Calculated properties

Crystal, Symmetry, Method, Remark, E_f [eV per atom]
ordered Sr0.5Ca1.5Ag3In, "Pm, monoclinic", DFT (r2SCAN), -, -0.34
intermetallic Ru3RhAu4, "C222, orthorhombic", DFT-PBEsol, -, 0.35
Ga2Al3P3N2, "R3m, rhombohedral", DFT-PBEsol, -, -0.44
ZnPt2In, Pmm2, BLYP, -, -0.37
Cd4SnSe2Te3, "R3m, rhombohedral", PET-OMAD-S (machine-learned potential), -, -0.34
intermetallic Sc3Ti3Ru2Al4, "I4/mmm, tetragonal", DFT (r2SCAN), -, -0.52
Cd4SnS4Te, "R3m, rhombohedral", hybrid DFT (HSE06), -, -0.52
intermetallic TiIr2Al, "Fm-3m, cubic", mBEEF, -, -1.01
HfNbNiSi3, Amm2, RPA@r2SCAN, -, -0.41
EuAgTeF, "P4/nmm, tetragonal", hybrid DFT (HSE06), -, -2.07
K3LaTb2S6, C2/m, DFT (r2SCAN), -, -2.22
ordered Cd0.4Zn0.6S0.6Se0.4, "Imm2, orthorhombic", DFT-PBEsol, -, -0.68
GaAl6BN8, "F-43m, cubic", PET-MAD-S 1.6 (machine-learned potential), -, -1.33
BeBiO3, R3, MACE-MPA-0+D3(BJ) (machine-learned potential), -, -1.54
intermetallic TiPd4, "I4/m, tetragonal", mBEEF, doubtful: it includes the strain energy of another functional's geometry, -0.53
SnReS4, Cm, r2SCAN+rVV10, -, -0.35
ordered BaCa4Zn0.5Cd0.5, "I4/mmm, tetragonal", DFT (LDA), doubtful: it includes the strain energy of another functional's geometry, -0.04
ordered Cd0.25Mg0.75Te, "Pmm2, orthorhombic", hybrid DFT (HSE06), -, -0.93
ordered Sn0.5Ge0.5TiO3, "Pm, monoclinic", rVV10, -, -2.46
BeCdGe2P4, I-4, MACE-MPA-0 (machine-learned potential), -, -0.15
CsCdHgGaSe4, "C2, monoclinic", DFT (LDA), doubtful: it includes the strain energy of another functional's geometry, -0.57
titanium palladium boride TiPdB, "P-3m1, trigonal", DFT (r2SCAN), -, -0.77
Pb3ZnSeTe3, Amm2, hybrid DFT (HSE06), -, -0.46
intermetallic YLiAu4, "R3m, rhombohedral", r2SCAN-L, doubtful: it includes the strain energy of another functional's geometry, -0.57